{"formula": "Ca3ZrO5", "sg": "C2/m", "xc": "r2SCAN+rVV10", "E_form [eV atom⁻¹]": -3.42}